DFT results

Calculations on a (10-11)-oriented surface of Hf3O (#167) with r2SCAN+rVV10 yield a work function of 3.33 eV.

Calculations on a (131)-oriented surface of PrRhSi2 (#63) with r2SCAN yield a work function of 3.84 eV.

With r2SCAN, we obtain for a (10-10)-oriented surface of V6CN2 (#162) a work function of 3.61 eV.

With r2SCAN, we obtain for a (201)-oriented surface of ScPtSi (#62) a work function of 3.83 eV.

Calculations on the (111) surface of Hf2CuAs (P21/m) with r2SCAN+rVV10 yield a work function of 4.11 eV.

Calculations on the (31-1) surface of RbAu2Sb2 (C2/m) with r2SCAN+rVV10 yield a work function of 3.85 eV.

Calculations on the (11-22) surface of Ni2Ga (P63/mmc) (no spin) with r2SCAN yield a work function of 4.60 eV.

With r2SCAN, we obtain for the (110) surface of Sr2Pd6Ge (C2/m) a work function of 2.92 eV.

Calculations on a (20-1)-oriented surface of CeCoAl (#12) (non-spin-polarized) with r2SCAN yield a work function of 2.46 eV.

With r2SCAN, we obtain for a (110)-oriented surface of FeCuAl (#129) a work function of 4.78 eV.

With r2SCAN+D4, we obtain for a (0001)-oriented surface of 1T-hafnium ditelluride a work function of 4.87 eV.

With r2SCAN, we obtain for a (01-18)-oriented surface of MnCo5Ga2 (#166) a work function of 4.68 eV.

Calculations on a (10-10)-oriented surface of 312 MAX phase Ti3GeC2 with r2SCAN yield a work function of 3.99 eV.

With r2SCAN, we obtain for the (110) surface of CaPtSi3 (I4mm) a work function of 4.18 eV.

Calculations on the (011) surface of Ga2VO4 (Imma) with r2SCAN yield a work function of 4.41 eV.

Calculations on a (111)-oriented surface of Pt5InSi (#123) with r2SCAN yield a work function of 4.94 eV.